DFT results

rhombohedral Pb4SSe2Te (space group R3m), under 2 GPa pressure by DD-r2SCANH → calculated band gap 0.81 eV